First-principles data

single Ag adatom on single-layer MoS2 with its in-plane lattice constant expanded by 3% in both directions; transition-state theory on PBEsol with r²SCAN+rVV10's prefactor (remark: the same calculation in r2SCAN+rVV10 missed its lab check on barriers; only a scale, as the barrier is under 3 kT); surface-diffusion hop rate per path, lowest-barrier direction, 100 °C: 1.2e+11 s⁻¹; surface-diffusion hop rate per path, lowest-barrier direction, 250 °C: 2.4e+11 s⁻¹; surface-diffusion hop rate per path, lowest-barrier direction, 400 °C: 3.5e+11 s⁻¹
a-InZnO (In:Zn = 1:5), Zn atom (bonded to 3 O; to 4 O without the defect; 1.71 Å from the defect) at an O vacancy with one H 2.7 Å away (charge -1; as H on metal; the missing O was bonded to 4 Zn; the metals nearest to the vacant site are Zn at 1.6 Å, Zn at 1.7 Å, Zn at 1.7 Å, Zn at 2.8 Å and Zn at 3.1 Å); r2SCAN (remark: such values missed their lab check; a learned potential made the glass; metals trap two of the electrons, and in HSE06 such forms are almost never as stable as charge +1); ⁶⁷Zn C_Q: 16.2 MHz; asymmetry parameter of the nuclear quadrupole interaction: 0.05
a-GaZnO (Ga:Zn = 1:2), Zn atom (bonded to 4 O; 3.61 Å from the defect) at an O vacancy (charge 0; the missing O was bonded to 1 Ga and 3 Zn; nearest metals Ga at 1.4 Å, Zn at 2.0 Å, Zn at 2.4 Å, Zn at 2.5 Å and Ga at 3.4 Å); HSE06 on r²SCAN geometries (remark: such values missed their lab check; a learned potential made the glass; includes a lasting rearrangement of the glass); ⁶⁷Zn C_Q: 5.0 MHz
the reaction CCHCHO* → CCHCO* + H* on Pt(111); harmonic transition-state theory on RPBE//rev-vdW-DF2; log10(k_f/s⁻¹) at 200 °C: 9.4; log10(k_f/s⁻¹) at 300 °C: 10.2; log10(k_f/s⁻¹) at 400 °C: 10.7; log10 of the backward rate constant in site⁻¹ s⁻¹ at 300 °C and unit coverages: 5.2
bare, unpassivated (110) GaAs, Si atom (bonded to 4 O) of intact adsorbed Si(OEt)4, surface coverage 0.74 nm⁻²; PBEsol ΔSCF on r²SCAN+rVV10 geometries (remark: its lab check passed, but had no case like this); Si 2p3/2 core ionization energy (relative to the vacuum level of the surface with no adsorbate, calibrated using one experimental peak): 108.05 eV
amorphous In-Ga oxide (In:Ga = 2:1), In atom (bonded to 5 O and 1 H; to 6 O without the defect; 2.21 Å from the defect) at an O vacancy holding one H (charge +1; as H on metal; the missing O was bonded to 2 In and 2 Ga; nearest metals Ga at 1.8 Å, In at 2.2 Å, Ga at 2.3 Å, In at 2.4 Å and Ga at 3.4 Å); HSE06 on r²SCAN geometries (remark: such values missed their lab check, which had only other elements; a learned potential made the glass; the structure isn't a minimum in HSE06); ¹¹⁵In quadrupolar coupling constant C_Q: -196 MHz
surface reaction Si2H6(ads) → 2 SiH3(ads) on Ru(0001) with 1.9 preadsorbed acetylacetonate ligands per nm², 1.59 nm² cell, acac: acetylacetonate; harmonic transition-state theory on rev-vdW-DF2 (remark: this method missed its lab check on clean surfaces' barriers; a bond is so stretched that an adsorbate may be little more than its pieces; the barrier may be too high, as the path starts above the reactants' lowest state; an earlier saddle may be higher); log10 of the backward rate constant in site⁻¹ s⁻¹ at 300 °C and unit coverages: 2.0
Si3N4/GaN system (polar GaN orientations), N atom (bonded to 3 Si at 1.72 to 1.73 Å; 2.8 Å from the defect's centre; 3.5 Å into the amorphous Si3N4 from the interface at the Ga face (0001) of GaN) at an N vacancy (charge +3; 5.1 Å into the amorphous Si3N4 from the interface at the Ga face (0001) of GaN) in a stack; HSE06 ΔSCF (remark: atoms' shifts narrowly missed their lab check; one small model of the interface; includes a wider rearrangement of the stack; a lower structure may be missing); N 1s BE shift vs. the same atom without the defect: 1.14 eV
Hf0.25Zr0.75O2 in the tetragonal P42/nmc structure with Ca replacing 3.12% of the cations, charge-balanced by vacancies on 1.56% of the O sites, fully relaxed Zr24Hf7CaO63 supercell, one special quasi-random structure; HSE06 on r²SCAN+rVV10 geometries (remark: the same calculation in r2SCAN+rVV10 missed its lab check); energy referenced to the polar Pca21 structure: 27.9 meV per formula unit
hydrogen interstitial (H_i) in a-InGaZnO4 quenched at a rate of 270 K/ps, simulation cell of 168 atoms, sample ID 1; r²SCAN + transition-state theory (remark: a learned potential made the glass; the activation energy is too high, to judge by measurements); log₁₀(D / cm² s⁻¹) in charge state +1 at 100 °C: -18.1; log₁₀(D / cm² s⁻¹) in charge state +1 at 200 °C: -14.5; log₁₀(D / cm² s⁻¹) in charge state +1 at 300 °C: -12.1
cubic Y2O3 (Ia-3), Al on Y's site next to Al on Y's site, charge 0, on the Y site with 6 O at 2.25 to 2.33 Å and the Y site with 6 O at 2.28 Å, atom: O with 1 Al at 1.86 Å and 2 Y at 2.21 to 2.26 Å, 1.9 Å from the defect; r2SCAN; ground-state q_Bader(O): -1.52 e; change in O Bader charge relative to the perfect crystal: -0.05 e
pristine (10-10) face of AlN, ordered monolayer of the thiol C12H10S (R-SH → RS* + H*, R = biphenyl-4-yl, H* on a surface anion), surface density 4.32 molecules per nm², 2 in each cell; rev-vdW-DF2 (remark: this kind of calculation missed its lab check; such tilts were far too large); average cant angle of the tails, measured from the surface normal: 30.5 degrees
wurtzite gallium mononitride (P63mc, no. 186), defect pair of a Ga-site vacancy and Mn incorporated on the Ga sublattice (V_Ga–Mn_Ga), ground-state structure at each charge state q; HSE06 (remark: the spin is unsure; not checked against measurements); shift of the defect formation energy on -1.5% hydrostatic volume change, q = +1, Fermi level pinned at the valence band maximum: 18 meV; shift of the defect formation energy on +1.5% hydrostatic volume change, q = +1, Fermi level pinned at the valence band maximum: -35 meV; E_form(ε_biax = -2%) − E_form(ε_biax = 0), (001) plane, q = +1, E_F = E_V: 73 meV; E_form(ε_biax = +2%) − E_form(ε_biax = 0), (001) plane, q = +1, E_F = E_V: -78 meV; change in defect formation energy at -1% strain under uniaxial stress along [100] for charge state +1, most favorable orientation, Fermi level at the VBM: 30 meV; change in defect formation energy at +1% strain under uniaxial stress along [100] for charge state +1, most favorable orientation, Fermi level at the VBM: -14 meV
amorphous Ga-Zn oxide (Ga:Zn = 2:1), Zn atom (bonded to 4 O; to 3 O without the defect; 2.97 Å from the defect) at interstitial H (charge -1; as H on metal; nearest metals Ga at 1.6 Å, Ga at 2.7 Å, Zn at 3.0 Å, Zn at 3.0 Å and Ga at 3.1 Å); LAK on r²SCAN geometries (remark: such values missed their lab check; a learned potential made the glass; usually not the lowest form at this charge); ⁶⁷Zn C_Q: -7.4 MHz
α-quartz germanium(IV) oxide; r2SCAN; highest bulk phonon frequency in the 126-atom supercell without LO–TO splitting: 985 1/cm
pristine (0001) facet of alpha-Al2O3, band of the Al-O stretch of O bonded to two Al and Hf (mixed with the Al-O stretch of O bonded to three Al and Hf; one mode per cell) at the reacting site before the step HfCl3* → HfCl2* + Cl* (earlier: HfCl4 dissociates at its bond to Cl), cell area 1.4 nm²; PBEsol (remark: not checked against measurements; other bonds also changed, which the equation doesn't show; less sure, as it couples to atoms that were held); IR intensity per cell from the dynamic dipole normal to the surface: 51 km/mol
monoclinic zirconium(IV) oxide (P21/c, no. 14), defect pair of F incorporated on the O sublattice and C incorporated on the O sublattice (F_O–C_O), charge 0, spin 1/2, on the O site with 4 Zr at a mean 2.21 Å and the O site with 3 Zr at a mean 2.09 Å, about C1 symmetry, nucleus: Zr with 5 O at 2.09 to 2.17 Å, 1 F at 2.22 Å and 1 C at 2.24 Å, 2.24 Å from the atom with the most spin; r²SCAN on HSE06 geometries (remark: this charge is never the stable one; the isotropic part lacks core polarization; in a test radical the isotropic part was over 25% off the all-electron value); ⁹¹Zr anisotropic hyperfine coupling constant b (A∥ = a + 2b): -12.1 MHz
(Zn, Nb) co-doped CaTiO3 perovskite (1 Zn and 2 Nb on Ti sites per 8 f.u.), lowest-energy config. found, stress = 0, SG P1, pseudocubic a ≤ b ≤ c, single domain, 0 K, const. strain; LDA (remark: the same calculation in r2SCAN+rVV10 missed its lab check; the cell is polar, so this may be a frozen ferroelectric's response; r2SCAN+rVV10 overestimates undoped CaTiO3's permittivity); secant permittivity along b between ±1 MV/cm: 114; electric-field-induced polarisation at 1 MV/cm along the stiffer of +b and −b: 9.79 μC cm⁻²; b-axis energy storage density (ESD) at 1 MV/cm in the stiffer sense: 4.03 J/cm³; ΔP_b from 0 to 1 MV/cm (E ∥ b, softer sense): 10.24 μC cm⁻²; stored energy density U under an electric field of 1 MV/cm in the more polarizable sense along b: 4.38 J/cm³
a-SiOCN (11 at.% H, Si40O40N18C10H14 supercell), reaction Si-O + CH3OH → Si-OCH3 + H-O of one molecule with one Si-O bond, representative scissile bond of 1.6 Å, attacked Si center bearing 3 O and 1 C, departing O 2-fold coordinated by Si with a bond angle of 120°; PBE0-D3(BJ) on r²SCAN+rVV10 geometries (remark: the same calculation in r2SCAN+rVV10 missed its lab check on reaction energies; the glass is a bond-switching model; other bonds change too; the attacked bond doesn't fully break); reaction energy ΔE referenced to the isolated molecule and the bare glass, negative if favorable: 1.71 eV
amorphous In-Ga-Zn-O (In:Ga:Zn = 1:4:1), Ga atom (bonded to 4 O; 2.58 Å from the defect) at an O vacancy holding two H (charge +2; as one H on metal and a hydroxyl; the missing O was bonded to 1 In, 1 Ga and 1 Zn; nearest metals Ga at 2.1 Å, Zn at 2.2 Å, In at 2.7 Å, Ga at 2.8 Å and Zn at 3.1 Å); HSE06 on r²SCAN geometries (remark: such values missed their lab check; a learned potential made the glass); ⁷¹Ga quadrupole coupling constant (C_Q): 22.7 MHz
BaTiO3 (barium metatitanate) (P4mm, no. 99), (101) facet, tetragonal perovskite structure, 17.2 Å slab, relaxed in the 1×1 cell, cut between atomic planes 0.05 Å apart, with O outermost on both sides, on one of the slab's two faces, for the O atom 1.16 Å below the outermost atom; r2SCAN (remark: in r2SCAN the structure is unstable, or nearly so, even before it's strained; may depend on the slab's thickness); outward relaxation relative to the bulk-terminated position: 0.05 Å; in-plane displacement from the bulk position: 0.30 Å; q_Bader: -1.33 e; nearest O–Ti separation: 2.026 Å
zinc-blende ZnS, defect pair of a S-site vacancy and a S-site vacancy (V_S–V_S), charge state +2; r2SCAN; Q_S (Bader, single atom at r = 3.7 Å from the defect centre): -0.93 e; Q_S (Bader, single atom at r = 3.8 Å from the defect centre): -0.93 e; Q_Zn (Bader, single atom at r = 3.9 Å from the defect centre): 0.91 e; Q_Zn (Bader, single atom at r = 4.0 Å from the defect centre): 0.91 e; average Bader charge of 2 Zn atoms 4.2 Å from the defect center: 0.94 e; Q_Zn (Bader, single atom at r = 4.3 Å from the defect centre): 0.95 e
bare Co(0001), I atom (bonded to Si, and to 2 Co of the surface; one of 2 alike) of intact adsorbed SiH2I2, coverage 1.19 per nm²; r²SCAN+rVV10 (remark: at best metastable, as a reacted form is lower); length of the I–Si bond: 2.53 Å; min. I-Co bond length (to surface): 2.68 Å; d_max(I–Co_surf): 2.79 Å; vertical distance above the highest heavy atom of the adsorbate-free surface: 2.5 Å
near-interface Si dangling bond (back bonds: 2 Si, 1 O) in HfSiO4 on Si(001), 0.7 Å into the Si from interface 1, the upper (001) face of Si against HfSiO4, total charge 0, reaction: among the atoms of Si• + HCl, a step that breaks O-Hf and O-H and forms Si-H and Si-Cl; HSE06 (remark: one path at one site in one model; not checked against measurements); final-state energy, E_FS, with the bare neutral dangling bond and HCl in the gas phase as the energy zero: 0.04 eV